First-principles data

LaCdAsO (space group P4/nmm), carriers: electrons
functional: HSE06 hybrid DFT
HSE06 conduction-band effective mass in the light-mass direction: 0.44 m0
HSE06 electron effective mass along the heaviest direction: 0.51 m0
assured electron density-of-states effective mass (HSE06): 0.26 m0
N$_{v}$*K* (electrons, HSE06): 1
assured n-type complexity factor calculated with the HSE06 hybrid functional: 0.9
minimum vertical separation between the two lowest conduction bands near the CBM (HSE06): 0.06 eV

BaY$_{2}$MgO$_{5}$ (space group Pnma), carriers: electrons
functional: HSE06 hybrid DFT
HSE06 conduction-band effective mass in the light-mass direction: 0.77 m0
HSE06 electron effective mass along the heaviest direction: 4.84 m0
assured electron density-of-states effective mass (HSE06): 1.96 m0
N$_{v}$*K* (electrons, HSE06): 2.1
assured n-type complexity factor calculated with the HSE06 hybrid functional: 2.1
minimum vertical separation between the two lowest conduction bands near the CBM (HSE06): 0.00 eV